Calculated properties

| Crystal | Symmetry | System | Method | Remark | Result |
|---|---|---|---|---|---|
| reaction Ir(EtCp)* + O* → Ir* + cyclo[C(CH2CH3)(O)CHCHCHCH]* on Ir(211) | - | - | RPBE//rev-vdW-DF2 | the saddle is only one stage's, and another may be higher; DFT didn't follow the whole path | activation energy relative to the separately adsorbed reactants 3.28 eV |
| a shorted capacitor of polar (Pca21) Hf0.5Zr0.5O2 (001) between Mo(110) electrodes | - | 8 cation planes thick, ordered alloy, bcc Mo strained to fit the film, abrupt single-domain model, polarization counted from cubic fluorite, with 1/6 O removed for each outermost cation at its top interface, at the top electrode | PBEsol with a finer k-mesh on r2SCAN+rVV10 geometries | the same calculation in r2SCAN+rVV10 missed its lab check; includes any change in the interface's bonding | Φn(P away from electrode) − Φn(P toward electrode) 0.14 eV |
| CaNi2P2 | I4/mmm | (110) top surface, current in that plane and perpendicular to [1-11], single crystal with fully diffuse surfaces | r2SCAN + a Boltzmann size-effect model | not checked against measurements; its bulk resistivity comes from a calculation that missed its lab check | resistivity of a 5 nm wide square wire at 295 K 43.4 μΩ·cm; resistivity of a 10 nm wide square wire at 295 K 29.5 μΩ·cm; resistivity of a 20 nm wide square wire at 295 K 22.5 μΩ·cm |
| NH2/CoAl(110) with mixed Al/Co termination | - | - | rev-vdW-DF2 | - | shortest adsorbate-to-substrate N–Al bond distance 1.94 Å; shortest adsorbate-to-substrate N–Co bond distance 2.00 Å; N-H bond length of the adsorbed species 1.02 Å |
| gas-phase reaction Si(nPr)(OMe)3 + NH3 → Si(nPr)(NH2)(OMe)2 + MeOH | - | - | CCSD(T)//PBE0-D3(BJ) | not checked against measurements; the barrier from the reactants' complex may be much higher | single-step enthalpy of the transition state relative to separated reactants at 298 K 126.4 kJ mol⁻¹ |
| zinc-blende Si0.5Ge0.5 | - | Pd_Si, an ordered alloy, net spin 1 μB at charge -1 and 0 μB at charge -2 | DD-r2SCAN | the spin is unsure; from an extrapolated curve; such barriers missed their lab check, and real ones can be far lower | classical hole capture barrier at charge -2 from the configuration coordinate diagram 1.33 eV |
| gas-phase reaction WCl5(NHMe2) → WCl5 + HNMe2 | - | - | ωB97M-V//PBE0-D3(BJ) | this method missed its lab check; spin-orbit coupling is treated only roughly | bond-breaking enthalpy at 298 K 128.7 kJ mol⁻¹; Gibbs free energy change of the reaction at 298 K and 1 bar 78 kJ mol⁻¹; Gibbs free energy change of the reaction at 500 K and 1 bar 44 kJ mol⁻¹; Gibbs free energy change of the reaction at 700 K and 1 bar 11 kJ mol⁻¹ |
| SiO2(101) (α-cristobalite, single SiOH: 4.9 nm⁻²) | - | surface O atom (bonded to Si, and to Hf of the adsorbate; 0.1 Å above the adsorbate-free surface's top heavy atom) beside the adsorbed product of the step O-Hf(MeCp)2(OMe)* → O-HfH(MeCp)2* + H2C=O (earlier: Hf(MeCp)2Me(OMe) binds at O-H and loses Me as CH4), coverage 0.61 per nm² | r2SCAN ΔSCF on r2SCAN+rVV10 geometries | its lab check passed, but had no case like this; the product may have lower forms | oxygen 1s ionisation energy referred to the adsorbate-free surface's vacuum level after calibration against a single measured line 536.54 eV; O 1s binding energy shift relative to the substrate peak -1.44 eV; O 1s initial-state shift vs. the substrate line -0.67 eV; relaxation contribution to the O 1s chemical shift with respect to the substrate peak -0.77 eV |
| RhSi | Pnma | Ti on Si's site | DFT (PBEsol) | not checked against measurements | defect formation energy relative to the lowest-energy Ti site at the Rh-rich limit where a native defect becomes spontaneous 0.00 eV; defect formation energy relative to the lowest-energy Ti site at the Si-rich limit where a native defect becomes spontaneous 2.69 eV; E_f − E_f,min for Ti sites at mid-range chemical potentials 0.00 eV |
| interstitial C near the interface of SiO2 on the polar faces of 4H-SiC | - | 2.1 Å into the amorphous SiO2 from interface 1, the Si face, (0001), of 4H-SiC against SiO2, bonded to 1 O at charge +2, bonded to 1 H + 1 O + 1 Si at charge -1, Fermi level at the VBM of 4H-SiC, against graphite | HISS | one site in one model; the defect moves or rebonds away from this site; its depth differs with its charge; not checked against measurements | formation energy (q = +2) 0.30 eV |
| clean RuAl(110) surface | - | C atom (in CF; bonded to F, and to Ru of the surface) of reacted CF3 (split into CF (on Ru) and 2 × F (on Al and Ru)), coverage 1.00 per nm² | r2SCAN+rVV10 | other products may be lower | d_C-F 1.27 Å; C(adsorbate)-Ru(surface) bond distance 1.73 Å; height above the topmost non-hydrogen atom of the adsorbate-free surface 1.9 Å |
| 4H-SiC | P63mc | Ta on Si's site, on the 2a site with 4 C neighbours at a mean 1.88 Å | DD-RSH-CAM | spin-orbit coupling matters here, and is left out; less sure for a partly filled d or f shell; a lower state may be missing | trap level Et − Ev (0/+1) 2.62 eV; donor ionization energy (0/+1) 0.71 eV; acceptor ionization energy (−1/0) 3.21 eV; trap depth Ec − Et (−1/0) 0.13 eV |